Simulation summary

According to r²SCAN with half a core hole, an O atom (neighbours Ga at 1.83 Å (which has 4 O), Zn at 2.03 Å (4 O), In at 2.17 Å (5 O)) in low-density a-InGaZnO4 model with ρ = 4.75 g·cm⁻³ (quenched structure 7, no defects, broadening of 1 eV, energy axis shifted so the ZnO peak matches experiment) (remark: such values missed their lab check; a learned potential made the glass) has an onset of the O K-edge absorption (where the cross-section reaches 0.25 Mb) of 531.68 eV, a centroid of the O K-edge absorption (over 528 to 548 eV) of 538.70 eV and a peak energy of the O K-edge absorption (the only peak) of 535.5 eV.
According to LAK with a full core hole on r²SCAN geometries, an O atom (neighbours Zn at 1.96 Å (which has 4 O), Zn at 1.97 Å (4 O), Zn at 1.97 Å (4 O), Zn at 2.00 Å (4 O)) in amorphous Ga-Zn oxide (Ga:Zn = 1:5) (defect-free, quenched sample 7, rearranged to a lower form, 1 eV broadening, energy scale calibrated to ZnO's measured peak) (remark: such values missed their lab check; a learned potential made the glass) has an onset of the O K-edge absorption (where the cross-section reaches 0.25 Mb) of 531.98 eV, a centroid of the O K-edge absorption (over 528 to 548 eV) of 538.52 eV, a peak energy of the O K-edge absorption (1st of 3 peaks) of 533.7 eV, a peak energy of the O K-edge absorption (2nd of 3 peaks) of 537.2 eV and a peak energy of the O K-edge absorption (3rd of 3 peaks) of 540.8 eV.
According to r²SCAN with a full core hole, an O atom (neighbours Zn at 1.98 Å (which has 4 O), In at 2.11 Å (5 O), Zn at 2.14 Å (4 O), In at 2.19 Å (5 O)) in amorphous indium-zinc oxide (2:1 In:Zn) (quenched structure 8, no defects, broadening of 1 eV, energy axis shifted so the ZnO peak matches experiment) (remark: such values missed their lab check; a learned potential made the glass) has an onset of the O K-edge absorption (where the cross-section reaches 0.25 Mb) of 531.57 eV, a centroid of the O K-edge absorption (over 528 to 548 eV) of 538.02 eV, a peak energy of the O K-edge absorption (1st of 4 peaks) of 533.3 eV, a peak energy of the O K-edge absorption (2nd of 4 peaks) of 536.8 eV, a peak energy of the O K-edge absorption (3rd of 4 peaks) of 540.1 eV and a peak energy of the O K-edge absorption (4th of 4 peaks) of 546.0 eV.
At the LAK with a full core hole on r²SCAN geometries level, an O atom (neighbours Ga at 2.00 Å (which has 5 O), In at 2.08 Å (6 O), Ga at 2.14 Å (6 O), In at 2.19 Å (6 O)) in amorphous In-Ga oxide (In:Ga = 2:1) (defect-free, quenched sample 2, 1 eV broadening, energy scale calibrated to ZnO's measured peak) (remark: such values missed their lab check; a learned potential made the glass) shows an onset of the O K-edge absorption (where the cross-section reaches 0.25 Mb) of 532.04 eV, a centroid of the O K-edge absorption (over 528 to 548 eV) of 538.28 eV, a peak energy of the O K-edge absorption (1st of 2 peaks) of 535.0 eV and a peak energy of the O K-edge absorption (2nd of 2 peaks) of 540.3 eV.